Cu at the Σ3 symmetric tilt boundary with (112) boundary plane and [1-10] tilt axis in fcc Rh, solute at the Rh site with the most free volume, 1 atom per 0.71 nm² by r2SCAN meta-GGA (remark: this method missed its lab check) -> segregation energy relative to a substitutional site in bulk Rh (negative = favorable segregation) -0.06 eV